At the r2SCAN level, Ag4MgSc3 in P4/mmm, tetragonal shows an elastic shear modulus of 32.7 GPa, an E of 86.7 GPa, a negative ratio of transverse to axial strain of 0.32, a mass per unit volume of 6.28 g/cm3, a bulk modulus of 82.4 GPa and an elastic anisotropy index Aᵁ of 1.5.

At the r2SCAN level, Li3Ir2H9 in P63/mmc shows a VB1–VB2 splitting of 0.00 eV.

At the r²SCAN+rVV10 shifted to the HSE06 gap level, C8H20N2O4 in P-1, triclinic shows a direct absorption onset at α = 1 μm⁻¹ of 5.55 eV, a computed absorption onset relative to the band gap of 0.07 eV, a direct absorption onset at α = 10 μm⁻¹ of 6.02 eV, a coefficient of direct absorption for 589 nm light of 0.00 per μm and an ideal solar cell efficiency η (thickness L = 0.5 μm, direct absorption) of 0.0 %.

At the r²SCAN+rVV10 level, Ag2CuSnSe3S in Cm shows a C_abs/V of a small sphere in water (400–700 nm) of 11 μm²/μm³ and a C_abs/V of a small sphere in water (700–1350 nm) of 12 μm²/μm³.

At the r2SCAN level, Ba7NbB6O18 in R-3, rhombohedral shows a μ_Nb of 0.51 Bohr magnetons.

According to r²SCAN+rVV10, TlLiCs2Br6 in Fm-3m, cubic has an electron effective mass m_n* (density of states) of 0.29 m_e, a N_c at 300 K of 4e+18 per cm³, an energy separation between the two lowest conduction bands of 4.66 eV, a hole effective mass m_h* of 1.7 m_e, a m*_DOS,h of 6.4 m_e and a 300 K effective density of valence-band states N_V of 4e+20 per cm³.

At the r²SCAN+U level, Mo6BaO10 in Pnma, orthorhombic shows an E_above_hull of 171 meV per atom and a mass per unit volume of 6.72 g/cm3.

At the r2SCAN level, CuZn2P2O8 in P-1, triclinic shows an elastic tensor component C11 of 207 GPa, an elastic tensor component C12 of 78.9 GPa, an elastic tensor component C13 of 65.7 GPa, an elastic tensor component C22 of 144 GPa, an elastic tensor component C23 of 72.7 GPa and an elastic tensor component C33 of 137 GPa.

At the r2SCAN level, GaMg3Sr4 in P4/mmm, tetragonal shows a volume per atom of 34.7 Å^3/atom.

At the r²SCAN+rVV10 level, Zr2I3Br3 in P-62m shows a computed minimum direct band gap with spin-orbit coupling of 0.48 eV.

At the r²SCAN+rVV10 level, TaSr3As4 in Pnma, orthorhombic shows a Ta 5d PDOS per atom integrated over occupied states of 4.0, an occupied Ta 5d band center relative to the Fermi level of -2.56 eV, an As 4s PDOS per atom integrated over occupied states of 1.7, an occupied As 4s band center relative to the Fermi level of -10.45 eV, an As 4p PDOS per atom integrated over occupied states of 4.2 and an occupied As 4p band center relative to the Fermi level of -2.40 eV.

According to r2SCAN, ZrNa2Ge2O7 in P-1, triclinic has an O 2p PDOS per atom integrated over occupied states of 5.0 and an occupied O 2p band centre relative to the VBM of -1.91 eV.

According to r²SCAN+U, Mn4Be3Ge3O12Se in P-43n, cubic has an electron effective mass m* of 0.41 m_e.

At the r2SCAN level, NaPuAsO in P4/nmm shows a volume magnetization μ_0M of 0.62 T and a spin polarization of the density of states at the Fermi level of 74 %.

At the r2SCAN level, HfCo4Ru in F-43m shows a Hf 5d PDOS per atom integrated over occupied states of 3.2, an occupied Hf 5d band center relative to the Fermi level of -2.95 eV, a Co 3d PDOS per atom integrated over occupied states of 7.7, an occupied Co 3d band center relative to the Fermi level of -2.97 eV, a Ru 4d PDOS per atom integrated over occupied states of 7.4 and an occupied Ru 4d band center relative to the Fermi level of -2.54 eV.

According to HSE06, BiSc2P in P6_3/mmc, hexagonal has a computed SOC-corrected band gap of 0.00 eV.